PBEsol predicts that the [010]-oriented step edge on the aluminum-terminated (100) face of nickel monoaluminide (NiAl) [Pm-3m] (stepped (301) surface, terraces 8.6 Å across, non-reconstructed one-layer step, edge termination of second-lowest PBEsol formation energy with chemical potentials halfway between their limits, most undercoordinated atom Al (6 neighbors), Al-enriched by 0.5 atoms per repeat length compared with bulk and terraces, values for the Al with 6 neighbors inside a 2.98 Å radius) has an outward relaxation perpendicular to the vicinal surface relative to the bulk-terminated position of -0.25 Å and a mean bond-length relaxation (d − d_bulk)/d_bulk of 3.2 %.

PBEsol gives the [3-31]-oriented step edge on the (110) face of molybdenum disilicide (MoSi2) (C11b structure, unreconstructed, one layer high, from the vicinal (2 1 -3) surface with terraces 3.4 Å wide, mean over the Si atoms with 6 neighbours within 3.13 Å) an outward relaxation perpendicular to the vicinal surface relative to the bulk-terminated position of -0.11 Å and a mean bond-length relaxation (d − d_bulk)/d_bulk of -1.1 %.